Calculated properties

1. K<sub>2</sub>Ba<sub>2</sub>SCl<sub>4</sub> in Cm, no. 8: DFT (r2SCAN) magnetic moment 0.00 Bohr magnetons per atom
2. InRuO<sub>4</sub> in I4<sub>1</sub>md, no. 109: DFT (r2SCAN) magnetic moment 0.00 Bohr magnetons per atom
3. RhZrSbSe<sub>5</sub> in P6<sub>3</sub>mc, no. 186: r2SCAN+rVV10 (remark: the magnetic order is undecided) magnetic moment 0.02 Bohr magnetons per atom
4. Rh<sub>5</sub>AuC<sub>4</sub> in P-3m1, no. 164: DFT (r2SCAN) magnetic moment 0.00 Bohr magnetons per atom
5. RuIr<sub>2</sub>O<sub>7</sub> in C222<sub>1</sub>, no. 20: r2SCAN+rVV10 magnetic moment 0.00 Bohr magnetons per atom
6. ScIr<sub>6</sub>SnB in F-43m, no. 216: DFT (r2SCAN) magnetic moment 0.00 Bohr magnetons per atom
7. NbSiO<sub>4</sub> in P2<sub>1</sub>, no. 4: DFT (r2SCAN) magnetic moment 0.00 Bohr magnetons per atom
8. Ti2Nb3C in I4/mmm: DFT (r2SCAN) magnetic moment 0.00 Bohr magnetons per atom
9. Sc6Ga2O in Fm-3m: DFT (PBEsol) magnetic moment 0.00 Bohr magnetons per atom
10. Fe<sub>2</sub>Pd<sub>3</sub> in Cmcm, no. 63: DFT (r2SCAN) magnetic moment 1.51 Bohr magnetons per atom
11. CoPt2IrTe6 in P2/m: r2SCAN+rVV10 magnetic moment 0.14 Bohr magnetons per atom
12. Fe<sub>9</sub>BeAl<sub>17</sub> in P4/mmm, no. 123: DFT (r2SCAN) magnetic moment 0.01 Bohr magnetons per atom